- NbWCN (Cm), (010) surface, 7.3 Å film: LDA surface energy 3.77 J/m^2